First-principles data

Compound & Symmetry & Method & E$_{f}$ [eV/atom] \\
\hline
GeSb$_{2}$Se$_{2}$Te$_{2}$ & Imm2 & PET-MAD-S 1.6 (machine-learned potential) & -0.08 \\
CuSnO$_{2}$ & P4/nmm & LDA & -1.07 \\